B2 VRu (space group Pm-3m); PET-OMat-S (machine-learned potential); bulk modulus K: 227 GPa
Ir1 Ni1 Sr1 (space group Imma), uniaxial strain ε = +1.6% along [100]; PET-OMat-S (machine-learned potential); average volume per atom: 18.3 Å^3/atom
N4 Sc3 W1 (space group P2/c); PET-OMat-S (machine-learned potential); average volume per atom: 10.9 Å^3/atom
Hf1 S6 Sn1 W1 (space group P3m1); r2SCAN+rVV10; average volume per atom: 21.0 Å^3/atom
Al1 B1 Ga1 Sb3 (space group Cm); DFT-r2SCAN; G_VRH: 43.40 GPa; aggregate Young's modulus Y (VRH): 106.7 GPa; ν (Hill average): 0.229; Vickers hardness (empirical model): 6.554 GPa; longitudinal acoustic velocity (polycrystalline average): 4.876 km s⁻¹
Cu1 Ta1 (space group P4/nmm); DFT-PBEsol; lowest q = 0 optical phonon frequency ν_opt (minus sign if imaginary): 86.27 1/cm
Ba2ZnO3 (space group Immm), +2% uniaxial strain along [100]; GW (G0W0 from HSE06); theoretical band-gap energy: 2.25 eV
InAl4P4As (space group Imm2); DFT-PBEsol; average volume per atom: 21.8 Å^3/atom